DFT results

r2SCAN run on β-Ga2O3 in C2/m, Ag on Ga's site, in its lowest form at each charge (remark: not checked against measurements) finished: (+1/0) CTL above the VBM = 0.49 eV, pressure coefficient of ε(+1/0) − EV = 15 meV/GPa, pressure derivative of the (+1/0) level depth below the conduction-band minimum = 30 meV/GPa
r2SCAN run on diamond cubic Si, (Cu(i) + C(Si)) complex, spin-polarized, total moment 0 μB at charge state +1 and 1 μB at charge state 0 (remark: one charge is never the lowest (negative U); the pair isn't bound at some charges; this method missed its lab check) finished: (+1/0) CTL above the VBM = 0.63 eV, (+1/0) CTL below the CBM = 0.15 eV
r2SCAN with HSE06 band edges run on zircon-type ZrSiO4, Cl(O) (remark: the host's gap may be too narrow; the carriers probably lie mostly on the host's atoms; this method missed its lab check) finished: (+1/-1) CTL above the VBM = 5.00 eV, (+1/-1) CTL below the CBM = 1.45 eV
DD-r2SCAN run on α-quartz SiO2 in P3_221, (V(O) + As(Si)) complex, spin-polarized, total moment 1 μB at charge state 0 and 0 μB at charge state -1 finished: (0/-1) CTL above the VBM = 7.35 eV, (0/-1) CTL below the CBM = 3.23 eV